| Crystal | Symmetry | expt. | Theory | Result |
|---|---|---|---|---|
| high-pressure clinoenstatite (MgSiO3) | - | MgSiO3 (enstatite, orthorhombic, Pbca): density = 3.2 g/cm³ | r2SCAN | calculated density 3.30 g/cm3; ΔE vs. competing phases 9 meV/atom; E_coh 6.04 eV/atom |
| cubic CaFeO3 | Im-3 | - | r2SCAN | calculated density 4.52 g/cm3; ΔE vs. competing phases 15 meV/atom; E_coh 5.31 eV/atom; density of states at the Fermi energy 0.18 per eV per atom |
| tetragonal HgF2 | P4/nmm | HgF2 (Fm-3m): cohesive energy = 2.25 eV per atom (heats of formation) | PBE | calculated density 9.05 g/cm3; ΔE vs. competing phases 52 meV/atom; E_coh 2.18 eV/atom |
| cubic Cs2KScBr6 | Fm-3m | - | r2SCAN | calculated density 3.62 g/cm3; ΔE vs. competing phases 8 meV/atom; E_coh 3.47 eV/atom |
| α-quartz GeO2 | - | density = 4.228 g/cm³ (hexagonal, α-quartz type), cohesive energy = 4.9094 eV per atom (hexagonal, 0 K) | r2SCAN | calculated density 4.26 g/cm3; ΔE vs. competing phases 58 meV/atom; E_coh 4.95 eV/atom |
| Sm5CuBi3 | P-62m | - | r2SCAN | calculated density 9.44 g/cm3; ΔE vs. competing phases 29 meV/atom; density of states at the Fermi energy 0.89 per eV per atom |
| orthorhombic Mg2TcO4 | Imm2 | - | r2SCAN | calculated density 4.59 g/cm3; ΔE vs. competing phases -6 meV/atom; E_coh 5.43 eV/atom |
| tetragonal CaGa2Te4 | I-4 | - | r2SCAN+rVV10 | calculated density 4.99 g/cm3; ΔE vs. competing phases 75 meV/atom; E_coh 3.36 eV/atom |